Calculated properties

| Formula | System | Functional | Remark | Result |
|---|---|---|---|---|
| non-crystalline In–Ga–Zn oxide with [In]:[Ga]:[Zn] = 1:1:4 | Ga atom (bonded to 4 O at 1.80 to 1.89 Å), melt-quench model no. 3, without defects | DFT (r2SCAN) | such values missed their lab check; a learned potential made the glass | quadrupole coupling C_Q of ⁷¹Ga 10.5 MHz; field-gradient asymmetry η 0.86 |
| gaseous NO3 | name: the neutral radical of the nitrato ligand | ωB97X-D3(BJ) | - | zero-point energy 0.325 eV |
| the aqueous cleavage of the Hf-N bond of Hf(OH)3-NH2 (a cluster model of the oxidised surface of a nitride of Hf) by H2O2 (keeping its O-O bond) | 3 further explicit waters, etchant at 1 mol/L, a path on which the metal first binds the new group | r2SCAN-D4/SMD//B3LYP-D4 | this method missed its lab check; the change with temperature is unreliable; the metal has fewer neighbors than in many solids, so may react far more easily than its film; the metal may hold too few waters; ωB97M-V's barriers on metals are below measured ones | log10 of the Eyring rate per bond in s⁻¹ (80 °C, 1 mol/L of etchant) 5.3 |
| the aqueous cleavage of the Si-H bond of SiH(SiH3)2-H (a cluster model of silicon) by water | 2 further explicit waters, in pure water, direct path with no adduct | ωB97M-V/SMD//B3LYP-D4 | this method missed its lab check | Gibbs energy of the reactant complex relative to the separated reactants (25 °C) 25.9 kJ/mol; Gibbs energy of the transition state relative to the separated reactants (Si-O forms, Si-H breaks and 3 H transfers, 25 °C) 145.8 kJ/mol; Gibbs energy of the product complex relative to the separated reactants (25 °C) -26.4 kJ/mol |
| antipolar Pbca phase of HfO2 with Ca substituted on 3.12% of the cation sites and 1.56% of the O sites vacant for charge compensation | in-plane lattice fixed to the polar phase's (111) plane at +3% biaxial strain, most stable orientation of this phase, one Hf31CaO63 special quasirandom structure | r2SCAN+rVV10 | not checked against measurements | energy relative to the polar Pca21 film -0.5 meV per formula unit |
| OH/NH-covered β-Si3N4(0001), with 6.0 OH nm⁻² and 6.0 NH nm⁻² | reaction O-H* + HfCp2Cl2 → O-Hf(C5H5)2Cl* + HCl (HfCp2Cl2 = dichlorobis(cyclopentadienyl)hafnium), in-plane cell area 1.50 nm² | r2SCAN+rVV10 | the saddle may be that of another motion; the slab has a lower form | Bader charge of the reacting H atom at the transition state 0.31 e; Bader charge of the reacting Hf atom at the transition state 2.32 e; Bader charge of the reacting Cl atom at the transition state -0.31 e |
| the gas-phase reaction GaH3 → GaH + H2 | - | CCSD(T)//PBE0-D3(BJ) | not checked against measurements | reaction enthalpy at 298 K 64.3 kJ/mol |
| [Cu(CH2N5)(H2O)5]⁺(aq) | octahedral, doublet, ligand bound by 1 ring N; ligand, in any protonation state: 5-aminotetrazolate | B3LYP-D4/C-PCM with no outer waters | - | highest harmonic wavenumber 3843 cm-1 |